At the DFT (r2SCAN) level, Ni₅Ge (No. 12) (lattice parameters set to Pd₅Ge values) shows a magnetic moment per atom of 0.49 μ_B/atom.
At the rMGGAC level, rutile vanadium dioxide (No. 136) (+1.5% axial strain in the [110] direction) shows a magnetic moment per atom of 0.33 μ_B/atom.
At the hybrid DFT (HSE06) level, Pb₂Cd₃SeTe₄ (No. 71) shows a computed bandgap of 0.00 eV.
According to hybrid DFT (HSE06), AgCu3Bi3 (I4mm) has a DOS within ~0.2 eV of E_F of 0.342 states/eV per atom.
According to DFT (r2SCAN), ordered Hg₀.₃₇₅Zn₀.₆₂₅S₀.₇₅Te₀.₂₅ (No. 156) (-0.5% axial strain in the [0001] direction) has an E_strained − E_unstrained of 0.169 meV atom⁻¹ and a longitudinal stress in uniaxial tension (+) or compression (−) of -0.453 GPa.
At the hybrid DFT (HSE06) level, LaCsSe₂ (No. 166) shows an atomic volume of 36.4 A^3/atom.
According to hybrid DFT (HSE06), ordered In₀.₁₂₅Ga₀.₆₂₅Al₀.₂₅As (No. 5) (pressurized to 4.5 GPa) has a unit-cell parameter a of 7.964 Å, a b lattice parameter of 11.25 Å, a c-axis length of 7.966 Å, a volumetric mass density of 5.199 g/cm³, a ⟨d_NN⟩ of 2.421 Å and a minimum first-shell coordination distance d_min of Ga of 2.392 Å.
According to mBJ, NaLiTiTeO₆ (No. 146) (remark: doubtful) has an effective mass of electrons of 1.93 m0.